Simulation summary

| Crystal | Symmetry | System | Theory | Remark | Computed band gap E_g [eV] | expt. |
|---|---|---|---|---|---|---|
| V4NbSi4 | I4/m | - | LDA | - | 0.0 | - |
| TiRu7 | P-6m2 | - | HSE06 | - | 0.0 | - |
| PbSe | P3m1 | - | rSCAN | - | 0.4 | PbSe (cubic, Fm-3m): band gap = 0.28 eV (direct) |
| c-Hf3N4 | - | +1.5% [110] uniaxial strain | GW (G0W0@r2SCAN) | - | 1.6 | unstrained Hf3N4 (cubic (c-Hf3N4), I-43d): band gap = 1.8 eV |
| Cd2HgSe2Te | P3m1 | - | r2SCAN+D3(BJ) | doubtful: the gap is so narrow that the bands may be crossed or inverted | 0.0 | - |
| CdMoF6 | R-3 | - | BEEF-vdW | - | 0.3 | - |
| MgZnCd2TeSe3 | Cm | - | PBEsol+D3(BJ) | - | 0.6 | - |
| Pd6In3Ti2Ga | Cmmm | - | r2SCAN+SOC | - | 0.0 | - |
| Mg4Mn4Si3Ge | I4mm | +0.5% uniaxial strain along [110] | HSE06 | not the ground state | 0.0 | - |
| SrCO3 | R3m | +2% uniaxial strain along [1-100] | HSE06 | - | 6.3 | - |
| TaNbAsSb | Imm2 | - | PBEsol+DMFT | - | 0.0 | - |
| MgHgZn3S5 | R3m | - | HSEsol | - | 1.9 | - |